According to PBEsol, monoclinic (P21/c) HfO2 with Gd on 6.25% of the cation sites and Nb on 6.25% of the cation sites (stress-free, one quasi-random Hf28Gd2Nb2O64 cell) has an ε$_{r}$^S (static, mean) of 19.4, a minimum principal value of the static relative permittivity tensor at fixed strain of 15.7, a second-largest principal static permittivity at constant strain of 20.3 and a highest principal static relative permittivity at constant strain of 22.3.
According to LDA, the 8-formula-unit anatase TiO$_{2}$ cell containing 1 Ca_Ti and 2 F_O (energetically most favorable arrangement found, stress-free cell (P-42m), referred to ideal anatase axes with a ≤ b, mechanically clamped single-domain response at 0 K) (remark: the same calculation in r2SCAN+rVV10 missed its lab check) has an orientationally averaged static dielectric constant of 32.6, an ε$_{a}$(0) of 38.7, a static dielectric tensor component ε$_{bb}$ of 38.7 and a static permittivity ε$_{c}$ of 20.5.
At the r2SCAN+rVV10 with PBEsol's Born charges and ε∞ level, rutile-phase TiO$_{2}$ containing 1 La and 1 P in place of Ti atoms per 8 formula units (lowest-energy arrangement identified, unstressed, P1, a ≤ b in the ideal rutile setting, single-domain constant-strain response at 0 K) (remark: this method missed its lab check; the rutile cell is partly reconstructed; undoped rutile TiO2 comes out much too soft) shows an orientationally averaged static dielectric constant of 24.5, an ε$_{a}$(0) of 21.5, a static dielectric tensor component ε$_{bb}$ of 23.9 and a static permittivity ε$_{c}$ of 28.2.
At the HSE06 level, tetragonal (P42/nmc) Hf0.5Zr0.5O2 with uncompensated vacancies on 4.69% of the O sites (stress-free, one quasi-random Hf16Zr16O61 cell) (remark: the same calculation in r2SCAN+rVV10 missed its lab check) shows an ε$_{r}$^S (static, mean) of 58.7, a minimum principal value of the static relative permittivity tensor at fixed strain of 18.3, a second-largest principal static permittivity at constant strain of 71.0 and a highest principal static relative permittivity at constant strain of 86.9.
At the HSE06 level, tetragonal (P42/nmc) ZrO2 with Sc on 6.25% of the cation sites and compensating vacancies on 1.56% of the O sites (stress-free, one quasi-random Zr30Sc2O63 cell) (remark: the same calculation in r2SCAN+rVV10 missed its lab check) shows an ε$_{r}$^S (static, mean) of 47.6, a minimum principal value of the static relative permittivity tensor at fixed strain of 19.5, a second-largest principal static permittivity at constant strain of 60.2 and a highest principal static relative permittivity at constant strain of 63.2.
According to r2SCAN, tetragonal (P42/nmc) ZrO2 with La on 6.25% of the cation sites and compensating vacancies on 1.56% of the O sites (clamped to the polar phase's (001) plane at -2% biaxial strain, in its own lowest orientation, one quasi-random Zr30La2O63 cell) (remark: the same calculation in r2SCAN+rVV10 missed its lab check; the tetragonal cell is distorted, and is tetragonal only on average; functionals disagree widely) has an ε$_{r}$^S (static, mean) of 50.5, a static ε$_{r}$ normal to the film (constant strain, C$_{4}$ axis along the film normal) of 20.9, a minimum principal value of the static relative permittivity tensor at fixed strain of 20.8, a second-largest principal static permittivity at constant strain of 44.3 and a highest principal static relative permittivity at constant strain of 86.2.
According to LDA, P21/c HfO$_{2}$ with 12.5% of the cations replaced by Gd, charge-balanced by O vacancies at 3.12% site concentration (zero external stress, random alloy modelled by one Hf$_{28}$Gd$_{4}$O$_{62}$ SQS) has an ε$_{r}$^S (static, mean) of 17.4, a minimum principal value of the static relative permittivity tensor at fixed strain of 14.9, a second-largest principal static permittivity at constant strain of 17.8 and a highest principal static relative permittivity at constant strain of 19.4.
At the PBEsol level, P21/c-phase HfO$_{2}$ with an uncompensated oxygen-vacancy concentration of 1.56% of oxygen sites (Hf$_{32}$O$_{63}$ cell, energetically most favorable orientation of this phase when held to the polar phase's (001) plane at -2% equibiaxial strain) (remark: not checked against measurements) shows an ε$_{r}$^S (static, mean) of 17.5, an out-of-plane static permittivity at fixed strain, long axis along the film normal and twofold axis in plane of 14.9, an average ion-clamped dielectric constant ε$_{∞}$ of 5.17, a minimum principal value of the static relative permittivity tensor at fixed strain of 14.5, a second-largest principal static permittivity at constant strain of 18.3 and a highest principal static relative permittivity at constant strain of 19.6.
At the PBEsol level, perovskite GdScO3 ((001) film at 0% biaxial strain, space group Pnma, pseudocubic axes a ≤ b, single domain at 0 K and fixed strain) (remark: not checked against measurements; functionals give different space groups) shows an orientationally averaged static dielectric constant of 25.7, a total (electronic + ionic) out-of-plane dielectric constant of 24.4, an ε$_{a}$(0) of 24.2, a static dielectric tensor component ε$_{bb}$ of 28.5 and a static permittivity ε$_{c}$ of 24.3.
According to r2SCAN, P21/c Hf$_{0.5}$Zr$_{0.5}$O$_{2}$ with 12.5% of the cations replaced by Er, charge-balanced by O vacancies at 3.12% site concentration (zero external stress, random alloy modelled by one Hf$_{14}$Zr$_{14}$Er$_{4}$O$_{62}$ SQS) has an ε$_{r}$^S (static, mean) of 18.5, a minimum principal value of the static relative permittivity tensor at fixed strain of 15.9, a second-largest principal static permittivity at constant strain of 18.9 and a highest principal static relative permittivity at constant strain of 20.5.
At the HSE06 level, Dy-doped polar orthorhombic HfO$_{2}$ (Pca2₁) with Dy on 18.8% of cation sites and charge-compensating vacancies on 4.69% of O sites (zero external stress, random alloy modelled by one Hf$_{26}$Dy$_{6}$O$_{61}$ SQS) (remark: the polar phase is strongly distorted) shows an ε$_{r}$^S (static, mean) of 24.1, an ε$_{aa}$(0) at fixed strain, a being the long axis of 20.4, a strain-clamped static dielectric constant ε$_{bb}$ of 23.4 and a static dielectric constant parallel to the polarization axis c at constant strain of 28.5.
According to r2SCAN+rVV10 with PBEsol's Born charges and ε∞, rutile TiO$_{2}$ with 1 Ti replaced by Si in a supercell of 8 formula units ((110)-oriented film under 0% biaxial strain, space group C2/m, axes of the ideal rutile cell with a ≤ b, single domain, 0 K, constant strain) (remark: this method missed its lab check; for one orientation of the dopants; undoped rutile TiO2 comes out much too soft) has an orientationally averaged static dielectric constant of 96.2, a total (electronic + ionic) out-of-plane dielectric constant of 78.2, an ε$_{a}$(0) of 85.0, a static dielectric tensor component ε$_{bb}$ of 85.0 and a static permittivity ε$_{c}$ of 118.
At the PBEsol level, m-ZrO$_{2}$ (space group P21/c) with substitutional Gd at 6.25% and Si at 3.12% of cation sites plus charge-compensating vacancies at 1.56% of O sites (zero external stress, random alloy modelled by one Zr$_{29}$Gd$_{2}$SiO$_{63}$ SQS) shows an ε$_{r}$^S (static, mean) of 20.5, a minimum principal value of the static relative permittivity tensor at fixed strain of 17.5, a second-largest principal static permittivity at constant strain of 20.5 and a highest principal static relative permittivity at constant strain of 23.4.
At the HSE06 level, P42/nmc-phase HfO$_{2}$ with 6.25% Al and 6.25% Y cation substitution, compensated by vacancies on 3.12% of the O sites (zero external stress, random alloy modelled by one Hf$_{28}$Al$_{2}$Y$_{2}$O$_{62}$ SQS) (remark: the same calculation in r2SCAN+rVV10 missed its lab check; the tetragonal cell is distorted, and is tetragonal only on average) shows an ε$_{r}$^S (static, mean) of 25.8, a minimum principal value of the static relative permittivity tensor at fixed strain of 21.9, a second-largest principal static permittivity at constant strain of 24.9 and a highest principal static relative permittivity at constant strain of 30.4.
According to PBEsol, a rocksalt SrO/BaO (001) superlattice (2 and 1 cation planes in turn, stress-free, space group I4/mmm, pseudocubic axes a ≤ b, single domain at 0 K and fixed strain) (remark: not checked against measurements) has an orientationally averaged static dielectric constant of 42.8, a cross-plane static dielectric constant κ of 61.6, an ε$_{a}$(0) of 33.3, a static dielectric tensor component ε$_{bb}$ of 33.3 and a static permittivity ε$_{c}$ of 61.6.
According to HSE06, Bi-doped polar orthorhombic Hf$_{0.5}$Zr$_{0.5}$O$_{2}$ (Pca2₁) with Bi on 12.5% of cation sites and charge-compensating vacancies on 3.12% of O sites (zero external stress, random alloy modelled by one Hf$_{14}$Zr$_{14}$Bi$_{4}$O$_{62}$ SQS) has an ε$_{r}$^S (static, mean) of 26.1, an ε$_{aa}$(0) at fixed strain, a being the long axis of 22.4, a strain-clamped static dielectric constant ε$_{bb}$ of 26.6 and a static dielectric constant parallel to the polarization axis c at constant strain of 29.1.